Calculated properties

formula	case	functional	remark	core-level W 4f7/2 binding energy (from the Fermi level, calibrated to one measured line) [eV]	core-level W 4f7/2 binding-energy shift (relative to the substrate's own line) [eV]
bare W(110)	surface W atom (bonded to H and 10 W, and to C of the adsorbate; level with the adsorbate-free surface's top heavy atom; one of 2 alike) beside the adsorbed product of the step NMe2* → MeN=CH2* + H* (earlier: NMe2 is adsorbed alone), coverage 0.88 per nm²	RPBE ΔSCF on r2SCAN+rVV10 geometries	its lab check passed, but had no case like this; the product may have lower forms	31.27	-0.12